Computed values

PBEsol predicts that orthorhombic PtPd₂Cs₂Se₄ (Fmmm) (+0.75% (010) biaxial strain) has an atomic volume of 29 Å³/atom.

r²SCAN gives W2Ru (Cmmm) a mass density of 17.00 g cm⁻³, a mean distance to the closest neighbouring atom of 2.656 Å, a lattice constant a of 4.411 Å, a b lattice parameter of 13.51 Å, a cell length c of 3.074 Å and an average distance from the Ru site to its 8 nearest neighbors of 2.741 Å.

r2SCAN+D3(BJ) gives trigonal PtV₂S₄Se₂ (P3m1) (using the Sn₂PtS₄Se₂ cell parameters) a D(E) averaged from about 0.2 eV below to about 0.2 eV above EF of 0.539 states/eV per atom, a spin polarization near EF of 80.11 % and a max. atomic spin moment ms of 1.495 Bohr magnetons.

r2SCAN+rVV10 predicts that tetragonal Pd₂RuCoSi₂ (P4̄m2) has a magnetic moment per atom of 0.3 Bohr magnetons per atom.